CaHe2TiF6 (Fm-3m) by DFT-PBEsol => bulk modulus 61 GPa
CdGa2Se3Te (P1) by BEEF-vdW => energy of formation -0.56 eV per atom
ScAg3As2O8 (C2/m), uniaxially strained by +1% along [010] by DFT-r2SCAN => energy relative to the unstrained cell 0.501 meV/atom, uniaxial stress, positive in tension 1.210 GPa
Al2PSb (R3m), (0001)-plane biaxial strain: -1.2% by DFT-PBEsol => theoretical smallest direct gap 0.443 eV
In3NO3 (R-3m) by DFT-HSE06 => theoretical smallest direct gap 1.360 eV
Cs2Li4BiSb (Pmm2) by SevenNet-0 (machine-learned potential) => shear modulus (Hill average) 9.06 GPa, Young's modulus (Hill average) 21.84 GPa, highest zone-centre vibration of the computed cell 363.6 cm⁻¹, energy of mixing from CsLi2Sb and CsLi2Bi in the Pmmn structure 2.414 meV/atom, Poisson's ratio (Hill average) 0.206, longitudinal speed of sound in a polycrystal 2.463 km/s
LiAgZnSiSe4 (I-4) by r2SCAN-L => theoretical band gap 1.35 eV
HfZr4Au (P4/mmm) by DFT-PBEsol => energy of formation -0.20 eV per atom
Zr6InSi (Pm-3) by DFT-HSE06 => density of states within about 0.2 eV of the Fermi level 1.090 states/eV per atom
Sc2IrNi3 (R-3m) by TM => density of states within about 0.2 eV of the Fermi level 0.953 states/eV per atom
Ta2Mo3C2N3 (P-6m2) by vdW-DF-cx => theoretical band gap 0.00 eV
Al2BP2As (I-4m2), (001)-plane biaxial strain: -0.8% by DFT (LDA) => volume 17.4 Å³ per atom
magnesium boron nitride (P4/mmm), +3% biaxial (001) strain at constant perpendicular cell length by revPBE0 => theoretical smallest direct gap 2.072 eV
Ta4W (I4/m) by DFT (LDA) => volume 16.8 Å³ per atom
Na2CuAs (Cmcm), uniaxially strained by -1% along [001] by DFT-PBEsol => energy relative to the unstrained cell 0.337 meV/atom, uniaxial stress, positive in tension -0.529 GPa
hexagonal zirconium monoxide, +5.4% shear, axes [0001] and [1-100] by r2SCAN+rVV10 => density of states within about 0.2 eV of the Fermi level 0.032 states/eV per atom, energy relative to the unstrained cell 16.67 meV/atom, shear stress 7.720 GPa
LuZr3N4 (Pm-3m) by PET-OMAD-S (machine-learned potential) => shear modulus (Hill average) 149.8 GPa, Young's modulus (Hill average) 366.8 GPa, elastic constant C11 489.5 GPa, elastic constant C12 87.98 GPa, elastic constant C44 123.0 GPa, Poisson's ratio (Hill average) 0.224
L12 Ni3Pd by MACE-MPA-0 (machine-learned potential) (remark: without LO-TO splitting) => top optical phonon 241 cm⁻¹
Sc2MnIr2Sn (P-3m1) by AM05 (remark: doubtful: it includes the strain energy of another functional's geometry) => energy of formation -0.52 eV per atom
TaPt2 (Immm), under an applied pressure of 3 GPa by HSEsol => density of states within about 0.2 eV of the Fermi level 0.396 states/eV per atom, mean Fermi velocity 7.828 10⁵ m/s
BaAuZn2Si (I4mm) by WC => volume 20.8 Å³ per atom
Sr4TeSe3 (R-3m) by optB86b-vdW (remark: doubtful: it includes the strain energy of another functional's geometry) => energy of formation -2.05 eV per atom
TiNbN2 (Pmm2) by TM => volume 10.3 Å³ per atom
Tl2ZrCl4IBr (Cm) by PET-OMAD-S (machine-learned potential) => transverse speed of sound in a polycrystal 0.883 km/s, elastic Debye temperature 94.52 K